DFT results

In vacancy near the interface of Al$_{2}$O$_{3}$ on In-terminated InP(001), 3.5 Å into the InP from interface 1, the upper cation-terminated (001) face of InP against Al2O3, at a site bonded to 4 P
functional: HSE06
remark: one site in one model
net spin moment, q = -1: 0.00 μ_B
minimum P–P distance across the vacancy (q = -1): 2.23 Å

Si_Hf defect near the interface between amorphous HfO$_{2}$ and the amorphous SiO$_{2}$ beneath it, 0.3 Å into the amorphous HfO2 from interface 2, at a site bonded to 7 O
functional: HSE06
remark: one site in one model
net spin moment, q = +2: 0.00 μ_B
distance from the Si atom to its nearest bonded neighbor, O, in the +2 charge state: 1.578 Å
IAO partial charge on Si (charge state +2): 1.80 e

Zn_Hf defect near the interface between amorphous HfO$_{2}$ and the amorphous InGaZn$_{4}$O$_{7}$ beneath it, 2.5 Å into the amorphous HfO2 from interface 1, at a site bonded to 7 O
functional: HSE06
remark: one site in one model
net spin moment, q = -1: 1 μ_B
distance from the Zn atom to its nearest bonded neighbor, O, in the -1 charge state: 1.957 Å
IAO partial charge on Zn (charge state -1): 1.54 e
largest local magnetic moment by Hirshfeld analysis, on O, charge state -1: 0.78 μ_B

nitrogen dangling bond with three Ga neighbours plus an added F atom, near the interface of an Al$_{2}$O$_{3}$ on GaN(0001) stack, 1.2 Å into the GaN from interface 2, the N face, (000-1), of GaN against Al2O3
functional: HSE06
remark: one site in one model
net spin moment, q = 0: 0.00 μ_B
distance from the F atom to its nearest bonded neighbor, N, in the 0 charge state: 1.443 Å
IAO partial charge on F (charge state 0): -0.21 e

interstitial C near the interface of SiO2 on 4H-SiC(11-20), 0.7 Å into the amorphous SiO2 from interface 2, bonded to 1 C + 1 O at charge +2, bonded to 1 C + 1 O + 1 Si at charge -2
functional: HSE06
remark: one site in one model
net spin moment, q = 0: 0.00 μ_B
distance from the C atom to its nearest bonded neighbor, O, in the 0 charge state: 1.209 Å
IAO partial charge on C (charge state 0): 0.11 e

nitrogen replacing a dangling-bond germanium atom back-bonded to three germanium atoms close to the Ge(001)–SiO$_{2}$ interface, 1.0 Å into the Ge from interface 2
functional: HSE06
remark: one site in one model
net spin moment, q = 0: 0.00 μ_B
distance from the N atom to its nearest bonded neighbor, Ge, in the 0 charge state: 1.925 Å
IAO partial charge on N (charge state 0): -0.84 e

missing O atom near the interface of amorphous Y$_{2}$O$_{3}$ with amorphous SiO$_{2}$, 1.3 Å into the amorphous Y2O3 from interface 1, at a site bonded to 4 Y
functional: HSE06
remark: one site in one model
net spin moment, q = +1: 1 μ_B
minimum Y–Y distance across the vacancy (q = +1): 3.54 Å
largest local magnetic moment by Hirshfeld analysis, on Y, charge state +1: 0.22 μ_B

Ga dangling bond with three N back-bonds and added OH near the SiO$_{2}$ interface on the polar faces of Al$_{0.25}$Ga$_{0.75}$N, 0.6 Å into the Al0.25Ga0.75N from interface 1, the metal face, (0001), of Al0.25Ga0.75N against SiO2
functional: HSE06
remark: one site in one model; the passivant also bonds to other atoms
net spin moment, q = 0: 0.00 μ_B

a Si dangling bond (backed by three Si) with added O near the interface of HfSiO4 on Si(001), 0.6 Å into the Si from interface 2, the lower (001) face of Si against HfSiO4
functional: HSE06
remark: one site in one model; the defect moves or rebonds away from this site
net spin moment, q = 0: 1 μ_B
distance from the O atom to its nearest bonded neighbor, Si, in the 0 charge state: 1.554 Å
IAO partial charge on O (charge state 0): -0.79 e
largest local magnetic moment by Hirshfeld analysis, on O, charge state 0: 0.30 μ_B

adjacent Nb-on-W and F-on-S substitution pair in suspended monolayer 2H-WS$_{2}$
functional: HSE06
remark: such sites, shapes and spins missed their lab check
net magnetic moment from spin at q = +1: 1 μ_B
d$_{NN}$(Nb–F), q = +1: 2.21 Å
net Bader charge of Nb in the +1 charge state: 1.74 e
d$_{NN}$(F–W), q = +1: 2.19 Å
net Bader charge of F in the +1 charge state: -0.74 e
net magnetic moment from spin at q = 0: 0.0 μ_B

Ga-vacancy defect near the interface of a pseudomorphically strained Al$_{0.5}$Ga$_{0.5}$N epilayer on GaN(0001), 4.1 Å into the Al0.5Ga0.5N from interface 1, the Ga face, (0001), of GaN against Al0.5Ga0.5N, at a site bonded to 4 N
functional: HSE06
remark: one site in one model
net spin moment, q = -1: 2 μ_B
minimum N–N distance across the vacancy (q = -1): 3.45 Å
largest local magnetic moment by Hirshfeld analysis, on N, charge state -1: 0.72 μ_B

missing O atom with N added, near the boundary of amorphous Al$_{2}$O$_{3}$ on amorphous InGa$_{3}$Zn$_{2}$O$_{8}$, 0.4 Å into the amorphous Al2O3 from interface 2
functional: HSE06
remark: one site in one model; the defect moves or rebonds away from this site
net spin moment, q = +5: 0.00 μ_B
distance from the N atom to its nearest bonded neighbor, O, in the +5 charge state: 1.201 Å
IAO partial charge on N (charge state +5): 0.36 e

substitutional W on the Hf site near the interface of amorphous HfO$_{2}$ on monolayer WSe$_{2}$, 3.4 Å into the amorphous HfO2 from interface 1, at a site bonded to 6 O
functional: HSE06+D3(BJ)
remark: one site in one model
net spin moment, q = 0: 2 μ_B
distance from the W atom to its nearest bonded neighbor, O, in the 0 charge state: 1.966 Å
IAO partial charge on W (charge state 0): 1.55 e
largest local magnetic moment by Hirshfeld analysis, on W, charge state 0: 1.46 μ_B

aluminum vacancy (V_Al) in the vicinity of the Al$_{2}$O$_{3}$/Al$_{0.25}$Ga$_{0.75}$N(0001) interface, 3.4 Å into the Al0.25Ga0.75N from interface 1, the Ga face, (0001), of Al0.25Ga0.75N against Al2O3, at a site bonded to 4 N
functional: HSE06
remark: one site in one model; the defect moves or rebonds away from this site
net spin moment, q = +4: 1 μ_B
minimum N–N distance across the vacancy (q = +4): 1.26 Å
largest local magnetic moment by Hirshfeld analysis, on N, charge state +4: 0.65 μ_B

complex of hydrogen with silicon-site copper close to where SiO$_{2}$ meets (001)-oriented Si, 3.6 Å into the Si from interface 1
functional: HSE06
remark: one site in one model
net spin moment, q = 0: 0.00 μ_B

S_Te defect in a free-standing 2H-WTe$_{2}$ monolayer
functional: HSE06
remark: such sites, shapes and spins missed their lab check
net magnetic moment from spin at q = 0: 0.0 μ_B
d$_{NN}$(S–W), q = 0: 2.40 Å
net Bader charge of S in the 0 charge state: -0.87 e